Calculated properties

formula & symmetry & functional & ΔE$_{f}$ [eV atom⁻¹] \\
\hline
titanium niobium oxide Ti$_{4}$Nb$_{2}$O$_{7}$ & I4/mmm & r²SCAN & -2.76 \\
LaPd3 & I4/mmm & r²SCAN & -0.70 \\
Ba$_{2}$InO$_{3}$F & I4mm & r2SCAN+rVV10 & -2.87 \\
lutetium gallium iodide LuGaI & P$\bar{3}$m1 & r2SCAN+rVV10 & -1.09 \\
PtSbTe & P2$_{1}$3 & r²SCAN & -0.43 \\
Mg-Pd-Cd compound MgPdCd & Pnma & r²SCAN & -0.45 \\
lithium silver telluride LiAgTe & Pnma & r2SCAN+rVV10 & -0.60 \\
Mg-Pd-Pb compound Mg$_{2}$Pd$_{9}$Pb & I4mm & r²SCAN & -0.41 \\
Tl4ZnBr2Cl4 & Pmn21 & r2SCAN+rVV10 & -1.19 \\
nickel beryllium hydride Ni$_{6}$Be$_{2}$H$_{3}$ & P4/mmm & r²SCAN & -0.17 \\
La$_{6}$B$_{2}$C$_{3}$Br$_{3}$ & P2/m & r²SCAN & -1.08 \\
TlNbO4 & C2/c & r²SCAN & -1.99 \\
strontium nickel phosphide SrNi$_{9}$P$_{5}$ & P6$_{3}$/mmc & r²SCAN & -0.70 \\
La7CoI12 & P-1 & r²SCAN & -1.52 \\
LiHCl$_{2}$ & Pmn2$_{1}$ & r²SCAN & -1.31 \\
Pt-Be compound PtBe$_{12}$ & I4/mmm & r2SCAN+rVV10 & -0.09 \\